First-principles data

1. reaction Ru(C2H5)Cp(CO)2* + H* → Ru(C2H5)(CO)2* + CpH* on Ru(10-15): optB88-vdW//rev-vdW-DF2 (remark: this method puts whole depositions too far uphill) ΔEr (each adsorbed species calculated separately) -1.43 eV